DFT results

Crystal & Space group & System & Theory & Volume [Å³ per atom] \\
\hline
tetragonal InCuGeSe$_4$ & I-4, no. 82 & (001) plane strained biaxially by +1% & PBE+D3(BJ) & 25.4 \\
orthorhombic TaZrC$_2$ & Pmm2, no. 25 & - & DFT-PBEsol & 11.8 \\
orthorhombic CrTi$_2$N$_3$ & Immm, no. 71 & - & DFT-PBE & 9.3 \\
hexagonal ReMoW$_2$S$_8$ & P-6m2, no. 187 & - & PBE+D3(BJ) & 17.3 \\
B2 AlCo & Pm-3m, no. 221 & (110) plane strained biaxially by +0.5% & DFT-r2SCAN & 11.3 \\
monoclinic ordered Zr$_{0.5}$Ti$_{0.5}$N & P2/m, no. 10 & - & PET-OMAD-S (machine-learned potential) & 10.6 \\
tetragonal Ni$_2$CaSi$_2$ & I4/mmm, no. 139 & - & SevenNet-l3i5 (machine-learned potential) & 15.4 \\
rhombohedral Sn$_3$TiS$_8$ & R-3m, no. 166 & - & MACE-MPA-0 (machine-learned potential) & 22.9 \\